[r2SCAN+rVV10] clean Mo(110), reaction Hf(NMe2)4 → C8H23HfN4* + H* (by C-H scission; Hf(NMe2)4 = tetrakis(dimethylamido)hafnium) at a full inhibitor layer of butanal (bound by butanal → C4H7O* + ½ H2; 5.9 per nm²), 1.54 nm² cell (remark: not checked against measurements; a product has no bond to the surface, and might desorb): E(adsorbed products) − E(separated reactants) = 0.53 eV
[DFT-r2SCAN] amorphous InGaZnO4, Zn atom (bonded to 4 O; 3.96 Å from the defect) at an O vacancy (charge +2; the missing O was bonded to 1 In and 2 Zn; nearest metals In at 2.2 Å, Zn at 2.4 Å, Zn at 2.5 Å, Ga at 2.7 Å and Ga at 2.8 Å) (remark: such values missed their lab check; a learned potential made the glass): ⁶⁷Zn NMR quadrupolar coupling parameter C_Q = 20.3 MHz, EFG tensor asymmetry = 0.79
[PBEsol ΔSCF on r2SCAN geometries] wurtzite zinc(II) oxide (space group #186), Ag_Zn–S_O pair, charge +3, atom: Ag with 3 O at 2.27 to 2.73 Å, 1 S at 2.32 Å and 4 Zn at 2.54 to 2.81 Å, part of the defect (remark: such values missed their lab check, which had only other elements): ΔEB(Ag 3d) relative to Ag_Zn (q = -1) = 3.44 eV
[transition-state theory on rev-vdW-DF2//r2SCAN+rVV10] amorphous TiO2 film surface with an areal OH density of 4.1/nm², reaction C4H9S* → C4H8 + S* + H* at a full inhibitor layer of butanethiol (bound by BuSH + OH* → C4H9S* + H2O; 2.7 per nm²), 1.46 nm² cell (remark: r2SCAN+rVV10 missed its lab check on layers' densities and losses; one patch of a glass that a learned potential made; other bonds change too; the loss may only thin the layer; with estimated vibrations): log10 of the net turnover frequency in s⁻¹ at 150 °C, neglecting competing reactions = -9.7, log10 of the net turnover frequency in s⁻¹ at 250 °C, neglecting competing reactions = -5.4, log10 of the net turnover frequency in s⁻¹ at 350 °C, neglecting competing reactions = -2.5, log10 of the net turnover frequency in s⁻¹ at 450 °C, neglecting competing reactions = -0.4
[transition-state theory on optB88-vdW//r2SCAN+rVV10] amorphous HfO2 film surface with an areal OH density of 6.7/nm², reaction C5H7O2* + H* → Hacac at a full inhibitor layer of acetylacetone (enol) (bound by Hacac + OH* → C5H7O2* + H2O; 3.3 per nm²), 1.19 nm² cell (remark: r2SCAN+rVV10 missed its lab check on layers' densities and losses; one patch of a glass that a learned potential made): Arrhenius activation energy for the forward reaction (250 °C) = 1.39 eV, lg(k_forward/s⁻¹) at 250 °C = 0.1, log10(k_rev/s⁻¹) at 250 °C = 7.9, Arrhenius activation energy for desorption of the gaseous product at 250 °C = 1.57 eV, lg(k_des/s⁻¹) for gaseous product desorption, T = 250 °C = 3.2
[r2SCAN with semicore states] amorphous In-Zn oxide (In:Zn = 1:3), O atom (bonded to 1 In and 3 Zn at 1.96 to 2.13 Å) (the lower in coupling of 2 such), defect-free, quenched sample 4 (remark: such values missed their lab check; a learned potential made the glass): C_Q(¹⁷O) = -3.61 MHz
[DFT-r2SCAN] cubic rhodium metal (space group #225), unsupported (100) film with a thickness of 1.14 nm, made, 6 atomic layers, with 6.9 O atoms/nm² adsorbed in an ordered layer on the top face: optimized spacing between layers 1 and 2, counted from the top surface = 1.912 angstrom, optimized spacing between layers 2 and 3, counted from the top surface = 1.888 angstrom, optimized spacing between layers 3 and 4, counted from the top surface = 1.917 angstrom
[r2SCAN+rVV10] Mg/Hf co-substituted wurtzite Al0.67Sc0.33N with cation-site fractions of 2.08% Mg and 2.08% Hf, stress-free, one quasi-random Al30Sc16HfMgN48 cell: mean Bader charge on Al atoms = 2.49 e, mean Bader charge on Sc atoms = 1.88 e, mean Bader charge on Mg atoms = 1.69 e, mean Bader charge on Hf atoms = 2.35 e, mean Bader charge on N atoms = -2.27 e
[DFT-r2SCAN] Sc-doped polar orthorhombic ZrO2 (Pca2₁) with Sc on 6.25% of cation sites and charge-compensating vacancies on 1.56% of O sites, (001) film at 0% biaxial strain, one quasi-random Zr30Sc2O63 cell, uniform polarization reversal through the tetragonal structure (remark: the same calculation in r2SCAN+rVV10 missed its lab check; real films switch at far lower fields): intrinsic coercive field for forward switching, from the steepest slope of the energy path = 8.5 MV/cm, backward-switching intrinsic Ec, from the steepest gradient of the energy–polarization path = 7.6 MV/cm
[transition-state theory with Eckart tunneling on CCSD(T)//ωB97X-D3(BJ)] protonolysis channel of the gas-phase NbF5 + HN(CH3)2 reaction leading to Nb(N(CH3)2)F4 + HF (remark: the same calculation in ωB97M-V missed its lab check on rates; the pair may be trapped as a complex; its basis overbinds saddles with such heavy atoms, so the barrier is probably too low): log10(k∞/cm³ molecule⁻¹ s⁻¹) at 100 °C = -17.6, log10(k∞/cm³ molecule⁻¹ s⁻¹) at 200 °C = -16.8, log10(k∞/cm³ molecule⁻¹ s⁻¹) at 300 °C = -16.1, log10(k∞/cm³ molecule⁻¹ s⁻¹) at 400 °C = -15.7
[RPBE ΔSCF on r2SCAN+rVV10 geometries] clean Ru(0001), C atom (in C4H9S; bonded to 2 H, C and S) of reacted BuSH (split into C4H9S (on Ru) and H (on Ru)), coverage 0.99 per nm² (remark: not checked against measurements; other products may be lower): core-level C 1s binding-energy shift (relative to C bonded to 2 H, C and S in gaseous BuSH, after adding the adsorbate-free surface's work function) = -1.47 eV
[optB88-vdW//rev-vdW-DF2] decomposition of surface-bound CH2N to surface-bound CH2 and nitrogen adatom on Cu(111) (remark: not checked against measurements): ΔEr (each adsorbed species calculated separately) = 1.94 eV
[RPBE + transition-state theory with a kT/h prefactor] As DB with one Al, one Ga and one In back bond near the Al2O3/As-terminated In0.5Ga0.5As(001) interface, 1.0 Å into the In0.5Ga0.5As from interface 2, the lower As-terminated (001) face of In0.5Ga0.5As against Al2O3, total charge 0, reaction: As• + NH3 → As-NH2 + H (remark: one path at one site in one model; the bonds that change differ from those named; the released atom ends up bonded, not free; not checked against measurements): log₁₀ of the forward reaction rate (s⁻¹) including zero-point energy at 125 °C = 3.3, log₁₀ of the forward reaction rate (s⁻¹) including zero-point energy at 400 °C = 7.5, log10 of the ZPE-corrected reverse rate constant in s⁻¹ at 125 °C = -1.5, log10 of the ZPE-corrected reverse rate constant in s⁻¹ at 400 °C = 4.6
[ωB97M-V//ωB97X-D3(BJ)] gas-phase dissociative electron attachment e⁻ + BH2(OtBu) → BH(OtBu)⁻ + H (remark: not checked against measurements): minimum energy thermochemically required for the reaction at 0 K = 4.35 eV
[r2SCAN+rVV10] (0001)-oriented WZ AlN between two shorted SrRuO3(001) electrodes terminated by SrO planes, 8 cation planes thick, cubic perovskite SrRuO3 strained to fit the film, abrupt single-domain model, planes counted from the interface that the polarization points away from (remark: not checked against measurements; an electrode reconstructed): avg. cation Bader charge, cation plane no. 7 = 2.40 e, avg. cation Bader charge, cation plane no. 8 = 2.39 e
[DD-PBE0 on HSE06 geometries] diamond cubic silicon, Fe_i–H_i pair, charge +2, spin 3/2, about Cs symmetry: total iron spin population = 2.50 electrons, total hydrogen spin population = 0.00 electrons, total silicon spin population = 0.49 electrons
[PBE0-D3(BJ)//ωB97X-D3(BJ)] gas-phase dissociative ionization e⁻ + AlMe2(OSiH3) → AlMe2⁺ + SiH3O + 2 e⁻ (remark: not checked against measurements): minimum energy thermochemically required for the reaction at 0 K = 11.83 eV
[LAK on r2SCAN geometries] a-InGaZnO (In:Ga:Zn = 1:2:1), O atom (bonded to 1 In, 1 Ga and 1 Zn; 3.99 Å from the defect) at an O vacancy holding two H (charge +2; as one H on metal and a hydroxyl; the missing O was bonded to 1 Ga and 3 Zn; nearest metals Zn at 1.8 Å, Zn at 1.9 Å, Zn at 2.1 Å, Ga at 2.4 Å and In at 3.4 Å) (remark: such values missed their lab check; a learned potential made the glass): C_Q(¹⁷O) = 3.71 MHz
[optB86b-vdW] a bilayer of WSSe (Se-W-S from the bottom) on MoSSe (S-Mo-Se from the bottom) in AbA CaC stacking, sites lettered from the bottom, anions in capitals, strained to a common lattice (remark: not checked against measurements): potential step ΔV (upper minus lower vacuum) = 94.9 mV, interlayer shear frequency ωS in the rigid-layer model = 16.8 cm⁻¹, interlayer breathing mode frequency in the rigid-layer approximation = 28.9 cm⁻¹
[DFT-r2SCAN] Cu substituting for Ru at the coincidence interface of RuAl(110) with N-terminated TiN(111), one solute atom per 1.64 nm², matched at 13:21 surface cells, rotated by 11.3°, TiN strained by 1.7% and -1.2% (remark: not checked against measurements; an idealized interface, with no sites tried inside the TiN; the host has moments that may be an artifact): impurity segregation energy to the cleaved TiN face from substitutional solution in bulk RuAl (negative favours segregation) = 0.46 eV
[PBE0-D3(BJ)//ωB97X-D3(BJ)] gaseous RhOF2⁺, singlet, cation of: difluorooxorhodium (remark: a ground state's spin is unsure): singlet–triplet electronic energy gap (ET − ES) = -0.01 eV, quintet-state electronic energy relative to the singlet state = 0.41 eV
[PBE0-D3(BJ)/SMD//B3LYP-D4] Si(GeH3)3-GeH3 + HO2⁻ reaction in aqueous solution (Si–Ge bond oxidation, SiGe cluster model), 3 further explicit waters, etchant at 1 mol/L, multistep oxidation (remark: this method missed its lab check): G(reactant complex) − G(separated reactants) at 25 °C = 18.2 kJ/mol, G(TS1) − G(separated reactants) for Si–O formation at 25 °C = 47.7 kJ/mol, relative Gibbs energy of the intermediate adduct (25 °C, separated reactants taken as zero) = 32.4 kJ/mol, Gibbs free energy change from the free reactants to the second transition state (Ge–O bond forms as the Si–Ge and O–O bonds break) at 25 °C = 64.5 kJ/mol, relative free energy of the product complex (PC) at 25 °C, with the sum of the isolated reactants set to zero = -380.3 kJ/mol
[DFT-r2SCAN] tetragonal dihafnium silicide (space group #140), substitutional Hf on the Si sublattice paired with a single Si vacancy (remark: this method missed its lab check on diffusion in compounds; a lower path may exist): in-plane migration energy Em (⊥ c) = 5.94 eV, basal-plane diffusion activation energy Q, E_f + Em, stoichiometric composition at 300 °C = 11.68 eV
[HISS] O interstitial in amorphous In-Zn-O (In:Zn = 1:2), at a site where it rests at charge 0 as a peroxide ion, with O bonded to Zn at 1.99 Å, In at 2.13 Å, Zn at 2.45 Å, and O bonded to Zn at 2.08 Å, In at 2.30 Å, In at 2.31 Å (remark: a learned potential made the glass; not checked against measurements, and a related check on crystals missed; one site in one model; includes a lasting rearrangement of the glass): (0/−2) CTL below the CBM = 1.27 eV, (0/−2) CTL above the VBM = 1.66 eV
[r2SCAN+rVV10] La,F-codoped t-Hf0.5Zr0.5O2 (P42/nmc) with 12.5% La on the cation sublattice and 6.25% F on the anion sublattice, stress-free, one quasi-random Hf14Zr14La4O60F4 cell (remark: the tetragonal cell is distorted, and is tetragonal only on average): ECN(O) = 3.3, mean interatomic distance from O to its bonded neighbors = 2.156 angstrom, ECN(F) = 2.6, mean interatomic distance from F to its bonded neighbors = 2.252 angstrom
[rev-vdW-DF2] overall reaction 2 RuH2(PF3)4(g) + 9 SiH2Cl2(g) → Ru2Si3(s) + 6 SiHCl3(g) + 8 PF3(g) + 8 H2(g) (remark: this method missed its lab check, putting depositions too far uphill): ΔEel for the reaction = 0.45 eV, reaction free energy at 200 °C with each gas at 1 bar = -7.10 eV, reaction free energy at 300 °C with each gas at 1 bar = -8.50 eV, reaction free energy at 400 °C with each gas at 1 bar = -9.89 eV
[ωB97M-V//r2SCAN+rVV10] amorphous SiO2 film surface with an areal OH density of 4.1/nm², reaction [C2H3O2]* + TiCl4 → Cl* + [C2H3O2]TiCl3 at a full inhibitor layer of acetic acid (bound by AcOH + OH* → C2H3O2* + H2O; 3.4 per nm²), less one molecule per cell,, 1.45 nm² cell (remark: not checked against measurements; one patch of a glass that a learned potential made; the slab has a lower form): E(adsorbed products) − E(separated reactants) = -0.65 eV, ΔEr for non-interacting reactants going to non-interacting products = 0.32 eV
[optB88-vdW//r2SCAN+rVV10] amorphous MoO3 with 4.1 × 10¹⁴ OH/cm² (model of Mo native oxide), reaction O-H* + HfCl4 → O-HfCl3* + HCl, 1.46 nm² cell (remark: not checked against measurements; one patch of a glass that a learned potential made): E(adsorbed products) − E(separated reactants) = -0.80 eV, ΔEr for non-interacting reactants going to non-interacting products = -0.20 eV, E_des of the gaseous product = 0.60 eV
[B2GP-PLYP-D3(BJ)//ωB97X-D3(BJ)] the gas-phase dissociative electron attachment e⁻ + SnBrI → SnBr⁻ + I (remark: not checked against measurements): minimum energy thermochemically required for the reaction at 0 K = 1.39 eV
[harmonic transition-state theory on RPBE//rev-vdW-DF2] the reaction Ti(CH3CH(CH2)CH3)(CH3)Cl2* + H* → Ti(CH3)Cl2* + CH3CH(CH3)CH3* on Al-terminated γ-TiAl(110) (remark: may include the slab's own magnetism; a much lower path may exist): lg(k_rev/s⁻¹) at 300 °C, site-normalised, unit coverages = -2.4
[r2SCAN+rVV10] hydrogen-passivated germanium (110) surface, reaction PH3(g) + H* → PH2* + H2(g) (exchange with a surface group; the two bonds swap partners) at a surface Ge atom, 1.36 nm² cell: TS distance between the P and Ge atoms that become bonded = 2.76 angstrom, transition-state interatomic distance of the H–H bond made in the reaction = 0.98 angstrom, d(P–H) at the TS (bond cleaved) = 1.67 angstrom, d(Ge–H) at the TS (bond cleaved) = 1.88 angstrom, lower limit of the transition-state imaginary frequency = 1137 cm⁻¹
[DD-PBE0 on HSE06 geometries] wurtzite gallium(III) nitride, Ni_i, charge +1, spin 1/2, about Cs symmetry, nucleus: Ga with 4 N at 1.89 to 2.05 Å and 1 Ni at 2.42 Å, 2.42 Å from the atom with the most spin (remark: the isotropic part lacks core polarization): isotropic hyperfine parameter a(⁶⁹Ga) = -14.4 MHz, Ga-69 dipolar hyperfine constant A_dip (A∥ = A_iso + 2A_dip) = -0.61 MHz